First-principles data

Crystal  System  Method  Remark  log10 of the rate coefficient for desorption of the gaseous product in s⁻¹ at 250 °C
a-SiO2 slab with 4.1 surface OH per nm²  reaction O-H* + Ru(EtCp)2 → O-Ru(EtCp)* + EtCpH (Ru(EtCp)2 = bis(ethylcyclopentadienyl)ruthenium) at a full inhibitor layer of dichlorodimethylsilane (bound by SiMe2Cl2 + H* → SiC2H6Cl* + HCl; 2.8 per nm²), less one molecule per cell,, 1.45 nm² cell, gas at 10 Pa  transition-state theory on optB88-vdW//r2SCAN+rVV10  not checked against measurements; one patch of a glass that a learned potential made; the slab has a lower form; with estimated vibrations  13.0
a-HfO2 slab with 6.7 surface OH per nm²  reaction OH* + toluidine → C7H8N* + H2O (toluidine = p-toluidine), 1.19 nm² cell, gas at 10 Pa  transition-state theory on HSE06-D3(BJ)//r2SCAN+rVV10  not checked against measurements; one patch of a glass that a learned potential made  9.0